* Pd4Cu3Au (space group Pmma): r2SCAN permittivity at 633 nm (ε1) -7.9, permittivity at 633 nm (ε2) 18
* CaScBi2 (space group R-3m): r²SCAN+rVV10 permittivity at 633 nm (ε1) 2.5, permittivity at 633 nm (ε2) 11
* La2B3C2 (space group Cmmm): r2SCAN permittivity at 633 nm (ε1) 1.5, permittivity at 633 nm (ε2) 10
* Ag2InBi2 (space group P21/m): r²SCAN+rVV10 permittivity at 633 nm (ε1) -22, permittivity at 633 nm (ε2) 26
* TiNbZnSn (space group Pmmm): r2SCAN permittivity at 633 nm (ε1) 0.79, permittivity at 633 nm (ε2) 17
* ScHfZrAl (space group Pmmm): r2SCAN permittivity at 633 nm (ε1) -8.7, permittivity at 633 nm (ε2) 23
* SrNiZnGa (space group R3m): r2SCAN permittivity at 633 nm (ε1) -4.0, permittivity at 633 nm (ε2) 8.8
* Sc8GeTe4Se3 (space group R-3m): r2SCAN permittivity at 633 nm (ε1) 3.0, permittivity at 633 nm (ε2) 7.6
* Ru5GeSi4 (space group P4/mmm): r2SCAN permittivity at 633 nm (ε1) 6.3, permittivity at 633 nm (ε2) 12
* YbCoGe2 (space group Cmcm): r2SCAN permittivity at 633 nm (ε1) -2.1, permittivity at 633 nm (ε2) 11
* Sc4PdAl3 (space group P4/mmm): r2SCAN permittivity at 633 nm (ε1) -3.6, permittivity at 633 nm (ε2) 25
* Y2MnPdC (space group P4/mmm): r2SCAN permittivity at 633 nm (ε1) -1.0, permittivity at 633 nm (ε2) 12
* La5InAl4 (space group P4/mmm): r2SCAN permittivity at 633 nm (ε1) -4.2, permittivity at 633 nm (ε2) 20
* LaAgZn (space group C2/m): r2SCAN permittivity at 633 nm (ε1) -11, permittivity at 633 nm (ε2) 14
* ScZr6Zn2 (space group C2/m): r2SCAN permittivity at 633 nm (ε1) -2.4, permittivity at 633 nm (ε2) 24
* Ca3AgZn3 (space group C2/m): r2SCAN permittivity at 633 nm (ε1) -12, permittivity at 633 nm (ε2) 9.3
* Ce2Ni21B6 (space group Fm-3m): r2SCAN permittivity at 633 nm (ε1) -3.3, permittivity at 633 nm (ε2) 20
* LaPdCd (space group P-62m): r2SCAN permittivity at 633 nm (ε1) -7.7, permittivity at 633 nm (ε2) 15
* BaIrGe2 (space group Cmcm): r2SCAN permittivity at 633 nm (ε1) -2.0, permittivity at 633 nm (ε2) 14
* Ca2RuPtN (space group P4/mmm): r2SCAN permittivity at 633 nm (ε1) -11, permittivity at 633 nm (ε2) 8.0
* Ba2Au7Al12 (space group P-6): r2SCAN permittivity at 633 nm (ε1) -7.2, permittivity at 633 nm (ε2) 24
* Ti5Co4Ag (space group P4/mmm): r2SCAN permittivity at 633 nm (ε1) 7.1, permittivity at 633 nm (ε2) 17
* In4SnBi (space group Pmma): r2SCAN permittivity at 633 nm (ε1) -31, permittivity at 633 nm (ε2) 28
* NbZnGaAl (space group I-4m2): r2SCAN permittivity at 633 nm (ε1) 12, permittivity at 633 nm (ε2) 19
* Mg5Rh2Pd (space group Pbam): r2SCAN permittivity at 633 nm (ε1) -0.94, permittivity at 633 nm (ε2) 16
* Ti6IrPd (space group I4/mmm): r2SCAN permittivity at 633 nm (ε1) -3.9, permittivity at 633 nm (ε2) 21
* Sc4GeTe4 (space group C2/m): r²SCAN+rVV10 permittivity at 633 nm (ε1) 7.9, permittivity at 633 nm (ε2) 14
* Ca2YAg9 (space group R-3m): r2SCAN permittivity at 633 nm (ε1) -14, permittivity at 633 nm (ε2) 6.3
* IrInGa2 (space group Cmcm): r2SCAN permittivity at 633 nm (ε1) 4.8, permittivity at 633 nm (ε2) 22
* LaSc5Sb6 (space group C2/m): r²SCAN+rVV10 permittivity at 633 nm (ε1) 8.1, permittivity at 633 nm (ε2) 15
* VPtB (space group Cmcm): r2SCAN permittivity at 633 nm (ε1) -1.2, permittivity at 633 nm (ε2) 27
* Y2Sc2CBi2 (space group I4/mmm): r2SCAN permittivity at 633 nm (ε1) 6.3, permittivity at 633 nm (ε2) 8.6